CdIn2GeN4 (space group I-4, #82) / the study of doping limits (r2SCAN+rVV10, against HSE06's band edges) / p-type doping limit above the valence-band top: 2.22 eV / n-type doping limit below the conduction-band bottom: -1.69 eV